transition-state theory on r2SCAN+rVV10 gives the reaction BuPO3H2 → PC4H10O3* + H* (BuPO3H2 = butylphosphonic acid) on a-HfO2 (6.7 OH/nm²) (1.19 nm² cell, gas at 10 Pa) (remark: this method missed its lab check on sticking probabilities; no saddle was found; one patch of a glass that a learned potential made) a log10 of the forward rate per site in s⁻¹, ignoring the reverse reaction (250 °C) of 4.3.

PBEsol + Landauer transport gives the bcc Mo Σ13(510)[001] symmetric tilt GB with Si solute (interstitial, 3.95 solute atoms per nm²) (remark: the same calculation in r2SCAN missed its lab check on pure metals' clean boundaries; may not be converged) a specific resistance added to the clean boundary's of 0.285 fΩ m², a specific resistance of 0.844 fΩ m², a mean electron reflection probability of 51.8 % and a Landauer conductance per area of 0.6133 ×10¹⁵ S/m².

r2SCAN on HSE06 geometries predicts that Fe on Zn's site in wurtzite ZnO [P63mc] (charge +1, spin 5/2, about C3v symmetry, nucleus: Zn with 4 O at 1.95 to 2.04 Å, 3.24 Å from the atom with the most spin, mean of 3 alike) (remark: the isotropic part lacks core polarization) has an isotropic ⁶⁷Zn hyperfine coupling a of 0.44 MHz and an axial ⁶⁷Zn hyperfine coupling b (A∥ = a + 2b) of 0.22 MHz.

ωB97M-V//ωB97X-D3(BJ) gives CrO2Br2⁺(g) dissociating from its rearranged geometry to CrOBr2⁺(g) and O(g) (remark: not checked against measurements; unsure, as CCSD(T) disagrees; the double hybrid and the other functionals disagree; spin-contaminated) a dissociation energy at 0 K of 3.13 eV.